Q: What does r²SCAN+rVV10 give for Ta3S2 (I4/mmm)?
A: The mean atoms-in-molecules (AIM) basin volume for Ta is 15.2 Å³ and the mean atoms-in-molecules (AIM) basin volume for S is 20.4 Å³.

Q: What does r²SCAN give for Mg8Cu2Au (C2/m)?
A: The shortest Mg–Cu bond length is 2.65 angstrom and the shortest Mg–Au bond length is 2.76 angstrom.

Task: estimate the r²SCAN result for Ag5Au6 (C2/m).
Answer: shortest Ag–Au bond length 2.83 angstrom, Au–Au nearest-neighbor distance 2.83 angstrom and Ag–Ag nearest-neighbor distance 2.84 angstrom

Task: estimate the r²SCAN result for W2MoTe4Se2 (P3m1).
Answer: r2SCAN band gap without spin-orbit coupling 0.19 eV